Computed values

orthorhombic BaSrRu2O6 [#38] by PBE → D(E) averaged from about 0.2 eV below to about 0.2 eV above E_F 0.636 states/eV per atom
Nb3Si [Pm-3m], on the lattice of Nb3Ge by r2SCAN (remark: doubtful) → D(E) averaged from about 0.2 eV below to about 0.2 eV above E_F 0.897 states/eV per atom, Fermi-surface average of v_F 3.050 10⁵ m/s
tetragonal Pb2BiTaO6 [#123] by AM05 → D(E) averaged from about 0.2 eV below to about 0.2 eV above E_F 0.177 states/eV per atom
hexagonal TaN [#194] by r2SCAN → D(E) averaged from about 0.2 eV below to about 0.2 eV above E_F 0.239 states/eV per atom, Fermi-surface average of v_F 5.065 10⁵ m/s
monoclinic MnCoAs4 [#10] by revPBE → D(E) averaged from about 0.2 eV below to about 0.2 eV above E_F 0.362 states/eV per atom, spin polarization near the Fermi level -60.15 %, maximum spin magnetic moment on a single atom 0.633 μB
monoclinic TaTiGeSi3 [#5] by revPBE → D(E) averaged from about 0.2 eV below to about 0.2 eV above E_F 0.273 states/eV per atom
BaAu2 [P6/mmm] by PBEsol (remark: doubtful) → D(E) averaged from about 0.2 eV below to about 0.2 eV above E_F 0.320 states/eV per atom
Sr2RuNbO6 [I4/m], +1.5% biaxial strain in the (001) plane by PBE → D(E) averaged from about 0.2 eV below to about 0.2 eV above E_F 0.338 states/eV per atom, spin polarization near the Fermi level -85.11 %, maximum spin magnetic moment on a single atom 0.769 μB, ΔE vs. the undeformed cell 5.077 meV per atom, average in-plane stress (σ_xx + σ_yy)/2 (tensile > 0) 4.446 GPa
tetragonal YNi2Si2 [#139] by PBEsol → D(E) averaged from about 0.2 eV below to about 0.2 eV above E_F 0.606 states/eV per atom
monoclinic Ni2Cu3 [#12], +1% biaxial strain in the (001) plane by PBEsol (remark: doubtful) → D(E) averaged from about 0.2 eV below to about 0.2 eV above E_F 0.761 states/eV per atom
rhombohedral AgMg [#166] by PBE → D(E) averaged from about 0.2 eV below to about 0.2 eV above E_F 0.321 states/eV per atom
hexagonal Cr2CO [#187] by WC (remark: doubtful) → D(E) averaged from about 0.2 eV below to about 0.2 eV above E_F 0.788 states/eV per atom, Fermi-surface average of v_F 3.460 10⁵ m/s